Computed values

CsLuTe₂ [R3̄m] by PET-OMAD-S+D3(BJ) (machine-learned potential) → elastic tensor component C44 25.83 GPa, VRH Poisson's ratio 0.278, aggregate compressional wave velocity VP 2.829 km s⁻¹, transverse sound velocity vt of the polycrystalline aggregate 1.568 km s⁻¹, Debye temperature (elastic) 159.3 K
Ga3Al5Sb8 [R3m] by PET-OMAD-S (machine-learned potential) → elastic tensor component C44 24.71 GPa, VRH Poisson's ratio 0.254, empirical Vickers hardness estimate 4.236 GPa, aggregate compressional wave velocity VP 4.239 km s⁻¹, transverse sound velocity vt of the polycrystalline aggregate 2.435 km s⁻¹, Debye temperature (elastic) 262.3 K
cesium hexafluoroiodate(V) [R3̄m] by SevenNet-l3i5 (machine-learned potential) → elastic tensor component C44 2.88 GPa, VRH Poisson's ratio 0.326, aggregate compressional wave velocity VP 2.428 km s⁻¹, transverse sound velocity vt of the polycrystalline aggregate 1.234 km s⁻¹, Debye temperature (elastic) 150.8 K
GePb4C4Sn [I-4] by DFT-PBEsol → elastic tensor component C44 66.67 GPa, highest zone-center phonon frequency of the computed cell 546.8 cm^-1, VRH Poisson's ratio 0.249, aggregate compressional wave velocity VP 4.130 km s⁻¹, transverse sound velocity vt of the polycrystalline aggregate 2.386 km s⁻¹, Debye temperature (elastic) 291.0 K
La₂AuAl₇ [P4mm] by PET-OMAD-S (machine-learned potential) → elastic tensor component C44 33.91 GPa, VRH Poisson's ratio 0.312, aggregate compressional wave velocity VP 4.658 km s⁻¹, transverse sound velocity vt of the polycrystalline aggregate 2.433 km s⁻¹, Debye temperature (elastic) 296.4 K
Mg₂AgGaS₄ [I4̄2m] by PET-MAD-S 1.6 (machine-learned potential) → elastic tensor component C44 28.00 GPa, VRH Poisson's ratio 0.349, aggregate compressional wave velocity VP 5.134 km s⁻¹, transverse sound velocity vt of the polycrystalline aggregate 2.472 km s⁻¹, Debye temperature (elastic) 294.6 K
ordered Mg₀.₅Hg₀.₅S [I4̄2d] by PET-MAD-S 1.6 (machine-learned potential) → elastic tensor component C44 24.93 GPa, VRH Poisson's ratio 0.366, aggregate compressional wave velocity VP 3.995 km s⁻¹, transverse sound velocity vt of the polycrystalline aggregate 1.839 km s⁻¹, Debye temperature (elastic) 212.9 K
Ba2MgAl7 [P-4m2] by SevenNet-0 (machine-learned potential) → elastic tensor component C44 15.35 GPa, VRH Poisson's ratio 0.356, aggregate compressional wave velocity VP 4.147 km s⁻¹, transverse sound velocity vt of the polycrystalline aggregate 1.963 km s⁻¹, Debye temperature (elastic) 226.0 K
Zr2NbVN4 [P3m1] by MACE-MPA-0 (machine-learned potential) → elastic tensor component C44 117.8 GPa, VRH Poisson's ratio 0.267, aggregate compressional wave velocity VP 7.808 km s⁻¹, transverse sound velocity vt of the polycrystalline aggregate 4.405 km s⁻¹, Debye temperature (elastic) 655.4 K
Cs2MgSnCl6 [Fm-3m] by DFT-PBEsol → elastic tensor component C44 10.47 GPa, VRH Poisson's ratio 0.297, aggregate compressional wave velocity VP 3.760 km s⁻¹, transverse sound velocity vt of the polycrystalline aggregate 2.019 km s⁻¹, Debye temperature (elastic) 217.9 K
GaAl₃B₂Sb₆ [P3m1] by DFT-PBEsol → elastic tensor component C44 29.45 GPa, VRH Poisson's ratio 0.269, empirical Vickers hardness estimate 5.088 GPa, aggregate compressional wave velocity VP 4.644 km s⁻¹, transverse sound velocity vt of the polycrystalline aggregate 2.611 km s⁻¹, Debye temperature (elastic) 294.7 K
In2Ga3As4Sb [R3m] by DFT-PBEsol → elastic tensor component C44 25.94 GPa, VRH Poisson's ratio 0.288, empirical Vickers hardness estimate 4.265 GPa, aggregate compressional wave velocity VP 4.162 km s⁻¹, transverse sound velocity vt of the polycrystalline aggregate 2.269 km s⁻¹, Debye temperature (elastic) 254.2 K
Cs₂Rb₂CdP₂ [R3̄m] by PET-MAD-S 1.6 (machine-learned potential) → elastic tensor component C44 4.85 GPa, VRH Poisson's ratio 0.339, aggregate compressional wave velocity VP 2.517 km s⁻¹, transverse sound velocity vt of the polycrystalline aggregate 1.241 km s⁻¹, Debye temperature (elastic) 118.2 K
PdNiIn₂ [Fm3̄m] by DFT-PBEsol → elastic tensor component C44 58.11 GPa, VRH Poisson's ratio 0.386, aggregate compressional wave velocity VP 4.240 km s⁻¹, transverse sound velocity vt of the polycrystalline aggregate 1.827 km s⁻¹, Debye temperature (elastic) 243.3 K
ZrHgSe₂ [R3̄m] by DFT-PBEsol → elastic tensor component C44 7.43 GPa, VRH Poisson's ratio 0.220, aggregate compressional wave velocity VP 2.473 km s⁻¹, transverse sound velocity vt of the polycrystalline aggregate 1.482 km s⁻¹, Debye temperature (elastic) 166.2 K
NbMoSi [P6̄2m] by PET-OMAD-S (machine-learned potential) → elastic tensor component C44 119.4 GPa, VRH Poisson's ratio 0.277, aggregate compressional wave velocity VP 6.593 km s⁻¹, transverse sound velocity vt of the polycrystalline aggregate 3.663 km s⁻¹, Debye temperature (elastic) 491.0 K
V₂WMo₂ [R3̄m] by SevenNet-l3i5 (machine-learned potential) → elastic tensor component C44 45.16 GPa, VRH Poisson's ratio 0.417, aggregate compressional wave velocity VP 5.434 km s⁻¹, transverse sound velocity vt of the polycrystalline aggregate 2.049 km s⁻¹, Debye temperature (elastic) 281.7 K
Ag₃NO₃S [R3c] by PBE0+SOC → elastic tensor component C44 15.73 GPa, highest zone-center phonon frequency of the computed cell 1072 cm^-1, VRH Poisson's ratio 0.313, aggregate compressional wave velocity VP 2.681 km s⁻¹, transverse sound velocity vt of the polycrystalline aggregate 1.400 km s⁻¹, Debye temperature (elastic) 189.4 K
In₃As₂N [I4̄m2] by DFT-PBEsol → elastic tensor component C44 33.76 GPa, VRH Poisson's ratio 0.332, empirical Vickers hardness estimate 4.119 GPa, aggregate compressional wave velocity VP 4.235 km s⁻¹, transverse sound velocity vt of the polycrystalline aggregate 2.124 km s⁻¹, Debye temperature (elastic) 248.4 K
Sn4Ge3Pb2Si [R3m] by PET-OMAD-S (machine-learned potential) → elastic tensor component C44 15.58 GPa, highest zone-center phonon frequency of the computed cell 281.0 cm^-1, VRH Poisson's ratio 0.325, aggregate compressional wave velocity VP 3.282 km s⁻¹, transverse sound velocity vt of the polycrystalline aggregate 1.671 km s⁻¹, Debye temperature (elastic) 178.2 K
Hf2TaRu [P4/mmm] by SevenNet-l3i5 (machine-learned potential) → elastic tensor component C44 10.69 GPa, VRH Poisson's ratio 0.450, aggregate compressional wave velocity VP 3.418 km s⁻¹, transverse sound velocity vt of the polycrystalline aggregate 1.029 km s⁻¹, Debye temperature (elastic) 131.2 K
HgZn₅S₄Se₂ [P3m1] by Stillinger-Weber (force field) → elastic tensor component C44 26.51 GPa, VRH Poisson's ratio 0.340, aggregate compressional wave velocity VP 4.814 km s⁻¹, transverse sound velocity vt of the polycrystalline aggregate 2.373 km s⁻¹, Debye temperature (elastic) 284.5 K
BaSrPd₂As₂ [P3̄m1] by MACE-MPA-0 (machine-learned potential) → elastic tensor component C44 25.96 GPa, VRH Poisson's ratio 0.307, aggregate compressional wave velocity VP 3.909 km s⁻¹, transverse sound velocity vt of the polycrystalline aggregate 2.061 km s⁻¹, Debye temperature (elastic) 234.1 K
ZrRuIr₆ [P4/mmm] by MACE-MPA-0 (machine-learned potential) → elastic tensor component C44 220.4 GPa, VRH Poisson's ratio 0.264, aggregate compressional wave velocity VP 5.501 km s⁻¹, transverse sound velocity vt of the polycrystalline aggregate 3.113 km s⁻¹, Debye temperature (elastic) 417.2 K